First-principles data

| compound | space group | case | method | remark | result |
|---|---|---|---|---|---|
| MgCd5Ga2 | Amm2 | - | PET-OMat-S (machine-learned potential) | doubtful: it relaxed to a cell whose proportions differ from the given one's by over 8% | formation energy 0.0 eV per atom |
| Pb6Sn2Se2AsTe5 | Cm | close pair | r2SCAN | doubtful: the cell, or its vacuum, may be too small for this result | interaction energy of the pair (negative for attraction) -0.069 eV |